Computed values

| Formula | Symmetry | Case | Functional | Remark | Surface energy [J/m2] |
|---|---|---|---|---|---|
| (110) InZnHf2 surface | P4/mmm | 10.7 Å thick | HISS | doubtful: it includes the strain energy of another functional's geometry | 1.63 |
| MgCd4O5 | I-4 | (100) surface, 11.8 Å film | DFT-r2SCAN | doubtful: it includes the strain energy of another functional's geometry | 1.63 |
| (11-20) NiLaSi2 surface | R-3m | 3.9 Å thick | AM05 | doubtful: it includes the strain energy of another functional's geometry | 1.56 |
| (010) Zn6AgPt5 surface | Cmmm | 12.0 Å thick | DFT-r2SCAN | - | 1.67 |
| (11-20) WB2 surface | R-3m | 4.5 Å thick | DFT-r2SCAN | - | 2.97 |
| (100) Bi2CuY surface | P4/nmm | 4.5 Å thick | DFT-PBEsol | - | 0.63 |
| (100) CoPTe surface | Pmn2_1 | 3.6 Å thick | DFT-HSE06 | doubtful: it includes the strain energy of another functional's geometry | 1.08 |
| GdTaO4 | P2/c | (010) surface, 5.5 Å film | DFT-r2SCAN | doubtful: it includes the strain energy of another functional's geometry | 0.74 |
| Zr2Te | C2/m | (100) surface, 15.2 Å film | DFT-r2SCAN | - | 0.85 |
| (100) LaS2 surface | Pnma | 12.1 Å thick | DFT-r2SCAN | - | 1.01 |
| (100) BiCdBaF surface | P4/nmm | 6.9 Å thick | rev-vdW-DF2 | doubtful: it includes the strain energy of another functional's geometry | 0.59 |
| (100) AlGaAu2Ca surface | P4/nmm | 8.6 Å thick | DFT-PBEsol | - | 1.03 |